First-principles data

| crystal | space group | case | theory | remark | result |
|---|---|---|---|---|---|
| α-quartz silicon(IV) oxide | - | N-for-O substitution complexed with a Ga-for-Si substitution (NO–GaSi), most favourable atomic arrangement for each defect charge | r²SCAN | depends on the cell's size; its two charges lie on unlike sites or axes; not checked against measurements | d(E_T − E_V)/dp, +1/0 level 75 meV/GPa; pressure coefficient of the (+1/0) transition level relative to the conduction band, as depth below the CBM 18 meV/GPa |
| rhombohedral LaAlO3 | R-3c | Sr on La's site next to Sr on La's site, in its lowest form at each charge | r²SCAN | rough, as the host's stress is far from linear; the pair may not be bound; depends on the cell's size; one charge would lose its carrier to a band; not checked against measurements | d(E_T − E_V)/dp, 0/-2 level -14 meV/GPa; pressure coefficient of the (0/-2) transition level relative to the conduction band, as depth below the CBM 8 meV/GPa |